With DFT-r2SCAN, we obtain for orthorhombic CaVO3 an average volume per atom of 10.6 Å³ per atom.